Computed values

a-InGaZnO4 (low density, 4.75 g/cc), In atom (bonded to 5 O; 3.01 Å from the defect) at interstitial H (charge -1; as a hydroxyl; nearest metals Ga at 2.4 Å, In at 2.5 Å, Zn at 2.7 Å, In at 2.9 Å and In at 3.0 Å); LAK on r²SCAN geometries (remark: such values missed their lab check, which had only other elements; a learned potential made the glass; metals trap two of the electrons, and in HSE06 such forms are almost never as stable as charge +1); quadrupole coupling C_Q of ¹¹⁵In 297 MHz
amorphous In-Ga-Zn oxide (In:Ga:Zn = 5:1:6), In atom (bonded to 6 O at 2.06 to 2.33 Å), defect-free, quenched sample 1; HSE06 on r²SCAN geometries (remark: such values missed their lab check, which had only other elements; a learned potential made the glass); quadrupole coupling C_Q of ¹¹⁵In -186 MHz
amorphous indium gallium zinc oxide with an atomic ratio of In:Ga:Zn = 3:1:2, In atom (bonded to 5 O; 3.76 Å from the defect) at interstitial H (charge +1; as a hydroxyl; nearest metals In at 2.6 Å, In at 2.6 Å, In at 2.7 Å, In at 3.1 Å and In at 3.3 Å); HSE06 on r²SCAN geometries (remark: such values missed their lab check, which had only other elements; a learned potential made the glass; the sign means little, as η is near 1); quadrupole coupling C_Q of ¹¹⁵In -122 MHz
amorphous indium gallium zinc oxide with an atomic ratio of In:Ga:Zn = 4:1:1, In atom (bonded to 6 O; 3.62 Å from the defect) at an O vacancy holding two H (charge 0; as two H on metals; the missing O was bonded to 2 In, 1 Ga and 1 Zn; nearest metals Ga at 2.0 Å, In at 2.4 Å, Zn at 2.4 Å, In at 2.5 Å and In at 3.2 Å); r2SCAN (remark: such values missed their lab check, which had only other elements; a learned potential made the glass); quadrupole coupling C_Q of ¹¹⁵In 63 MHz; field-gradient asymmetry η 0.85